Computed values

- InGa2AlO6 (space group R3), R3 order with 46% unlike pairs: MACE-MPA-0 (machine-learned potential) energy per atom referenced to the R3-ordered phase with 100% unlike pairs 31.27 meV atom⁻¹
- rhombohedral PbBi₂ZrO₆ (space group R3), R3 order with 40% unlike pairs: SevenNet-0+D3(BJ) (machine-learned potential) energy per atom referenced to the R3-ordered phase with 100% unlike pairs -18.45 meV atom⁻¹
- rhombohedral Y₂LuScO₆ (space group R3), R3 order with 50% unlike pairs: HSEsol (remark: doubtful: it includes the strain energy of another functional's geometry) energy per atom referenced to the R3-ordered phase with 100% unlike pairs 14.22 meV atom⁻¹
- rhombohedral ScGaAl₂O₆ (space group R3), R3 order with 75% unlike pairs: PBEsol energy per atom referenced to the R3-ordered phase with 100% unlike pairs 11.65 meV atom⁻¹
- Sc2InGaO6 (space group R3), R3 order with 12% unlike pairs: PBEsol (remark: doubtful: it includes the strain energy of another functional's geometry) energy per atom referenced to the R3-ordered phase with 100% unlike pairs -10.56 meV atom⁻¹